[HSE06 hybrid DFT] Cs3MgH5 in I4/mcm, #140: computed energy gap = 3.54 eV
[HSE06 hybrid DFT] GaSeBr in Pmn21, #31: computed energy gap = 3.26 eV
[HSE06 hybrid DFT] PH4Cl in P4/nmm, #129: computed energy gap = 5.80 eV
[r2SCAN+rVV10] MgFeSb6 in C2/m, #12: computed energy gap = 0.00 eV
[HSE06 hybrid DFT] La2PtO4 in Cmce: computed energy gap = 1.95 eV
[HSE06 hybrid DFT] NaTm(CO3)2 in C2/c (remark: 4f levels left out): computed energy gap = 6.19 eV
[HSE06 hybrid DFT] Ca2MgFeSi4O12 in C2, #5: computed energy gap = 3.85 eV
[r2SCAN meta-GGA] Ag4Au8Ga in Pmm2, #25: computed energy gap = 0.00 eV
[r2SCAN+rVV10] TlGdZnSe3 in Cmcm: computed energy gap = 2.19 eV
[GW (G₀W₀@r2SCAN)] Ga2TiO5 in Cmcm, #63: computed energy gap = 5.21 eV
[HSE06 hybrid DFT] RbCrP2Se3S4 in C2, #5: computed energy gap = 2.89 eV
[HSE06 hybrid DFT] Zr2SnC MAX phase in P63/mmc, #194: computed energy gap = 0.00 eV
[HSE06 hybrid DFT] LaZnGeBr in R-3m: computed energy gap = 0.82 eV
[r2SCAN meta-GGA] La2RhCu3Sn4 in P-4m2: computed energy gap = 0.00 eV
[HSE06 hybrid DFT] Ba2PbYCu3O7 in Cm: computed energy gap = 2.06 eV
[HSE06 hybrid DFT] CaSn3Te4 in Cmmm, #65: computed energy gap = 0.38 eV
[HSE06 hybrid DFT] ordered K0.2Na0.8Br in C2/m, #12: computed energy gap = 5.46 eV
[HSE06 hybrid DFT] BaSn3S6 in P21/m, #11: computed energy gap = 1.14 eV
[r2SCAN+rVV10] Ba2Rh3 in P-3m1, #164: computed energy gap = 0.00 eV
[HSE06 hybrid DFT] NiRuPt14 in Amm2, #38: computed energy gap = 0.00 eV
[r2SCAN meta-GGA] SrPd7Sn2P2 in C2/m, #12: computed energy gap = 0.00 eV
[HSE06 hybrid DFT] Cs2PaBr2Cl4 in C2/m, #12: computed energy gap = 3.34 eV
[r2SCAN+U] Fe3O2F2 in Pmma, #51: computed energy gap = 1.20 eV
[HSE06 hybrid DFT] Ca3AlP3 in Pnma, #62: computed energy gap = 1.56 eV